DFT results

When Pbca HfO2(001) on Fm-3m BaSe(100), fit 2 is calculated with r²SCAN+rVV10, the interfacial work of separation is 0.912 J/m², the shortest interatomic distance across the interface is 2.53 Å and the interface dipole barrier is 1.96 eV.
When Ta2AgS4 in bilayer form is calculated with r²SCAN+rVV10 (remark: this method failed a lab check: work of separation), the work of adhesion is 0.402 J/m².
We ran r²SCAN+rVV10 on P41212 SiO2(001) on a C2/c Ta2O5(110) substrate, fit 2 and found that its interfacial work of separation is 2.24 J/m², its shortest interatomic distance across the interface is 1.66 Å and its interface dipole barrier is 2.52 eV.
We ran r²SCAN+rVV10 on Pmmn CuTe(001) on a P4/mmm TiAl(110) substrate and found that its interfacial work of separation is 1.49 J/m², its shortest interatomic distance across the interface is 2.72 Å and its contact potential difference is 0.551 eV.
We ran r²SCAN+rVV10 on P63mc BeO(10-10) on an I-42d ZnCN2(100) substrate and found that its interfacial work of separation is 0.666 J/m², its shortest interatomic distance across the interface is 1.85 Å and its interface dipole barrier is -0.0149 eV.
We ran r²SCAN+rVV10 on P21/c SrNb2O6(101) on a P3121 BaZnO2(10-10) substrate and found that its interfacial work of separation is 1.56 J/m², its shortest interatomic distance across the interface is 1.91 Å and its interface dipole barrier is 2.12 eV.
When Pnma SnSe(100) on a Pbcm TlF(100) substrate is calculated with r²SCAN+rVV10, the interfacial work of separation is 0.318 J/m², the shortest interatomic distance across the interface is 3.44 Å and the interface dipole barrier is 0.228 eV.
We ran r²SCAN+rVV10 on Fm-3m LuS(100) on an Imma Zn2SnO4(001) [spinel (100)] substrate (remark: this method failed a lab check: work of separation) and found that its interfacial work of separation is 3.03 J/m².
We ran r²SCAN+rVV10 on Fm-3m CaTe(100) on Pnma BaCeO3(010) and found that its interfacial work of separation is 0.921 J/m², its shortest interatomic distance across the interface is 2.39 Å and its interface dipole barrier is 3.25 eV.
We ran r²SCAN+rVV10 on R-3m B6P(10-11) on a P-4m2 InGaAs2(112) [zincblende (110)] substrate and found that its interfacial work of separation is 2.19 J/m², its shortest interatomic distance across the interface is 2.11 Å and its interface dipole barrier is 1.04 eV.
We ran r²SCAN+rVV10 on Im-3m V(110) on F-43m ZnSe(100) (remark: this method failed a lab check: work of separation) and found that its interfacial work of separation is 2.27 J/m².
We ran r²SCAN+rVV10 on Fm-3m Rh2P(100) on a F-43m CdSe(100) substrate (remark: this method failed a lab check: work of separation) and found that its interfacial work of separation is 2.16 J/m².
When Pcca BiGaO3(010) on a Pmc21 InGaN2(010) [wurtzite (10-10)] substrate is calculated with r²SCAN+rVV10, the interfacial work of separation is 1.01 J/m², the shortest interatomic distance across the interface is 2.11 Å and the interface dipole barrier is -0.987 eV.
When Fm-3m Co2MnSi(211) on C2/c Y2SiO5(11-1) is calculated with r²SCAN+rVV10 (remark: this method failed a lab check: work of separation), the interfacial work of separation is 1.41 J/m².
When Fm-3m Al(100) on a R-3m B(11-20) substrate is calculated with r²SCAN+rVV10 (remark: this method failed a lab check: work of separation), the interfacial work of separation is 2.66 J/m².
When P-6m2 WC(10-10) on a Pm-3m LaSn3(110) substrate is calculated with r²SCAN+rVV10, the interfacial work of separation is 2.21 J/m², the shortest interatomic distance across the interface is 2.26 Å and the contact potential difference is 2.19 eV.
We ran r²SCAN+rVV10 on Fm-3m LiF(100) on a P4/nmm SnO(001) substrate and found that its interfacial work of separation is 0.226 J/m², its shortest interatomic distance across the interface is 3.36 Å and its interface dipole barrier is -0.207 eV.
We ran r²SCAN+rVV10 on P63/mmc Re(10-10) on Fm-3m NbN(100) and found that its interfacial work of separation is 3.32 J/m², its shortest interatomic distance across the interface is 2.12 Å and its contact potential difference is 1.69 eV.
When P42/mnm ZnF2(110) on a C2/c Lu2SiO5(10-1) substrate is calculated with r²SCAN+rVV10, the interfacial work of separation is 1.17 J/m², the shortest interatomic distance across the interface is 1.99 Å and the interface dipole barrier is 0.892 eV.
When I4/mcm Pt3Ge(101) on a P63mc BeO(0001)A substrate is calculated with r²SCAN+rVV10 (remark: this method failed a lab check: work of separation), the interfacial work of separation is 0.952 J/m².
We ran r²SCAN+rVV10 on P-3m1 MgO2H2(0001) on a F-43m GaSb(111)A substrate and found that its interfacial work of separation is 0.287 J/m², its shortest interatomic distance across the interface is 2.73 Å and its interface dipole barrier is -0.478 eV.
When Im-3m W(100) on a P-6m2 MoP(10-10) substrate is calculated with r²SCAN+rVV10, the interfacial work of separation is 5.91 J/m², the shortest interatomic distance across the interface is 2.42 Å and the contact potential difference is -1.22 eV.
When P63/mmc Ti3Al(0001) on a Fm-3m VN(100) substrate is calculated with r²SCAN+rVV10, the interfacial work of separation is 3.48 J/m², the shortest interatomic distance across the interface is 1.96 Å and the contact potential difference is 0.625 eV.
We ran r²SCAN+rVV10 on F-43m ZnTe(110) on a Pnnm FeSe2(010) substrate and found that its interfacial work of separation is 0.369 J/m², its shortest interatomic distance across the interface is 2.50 Å and its interface dipole barrier is -0.324 eV.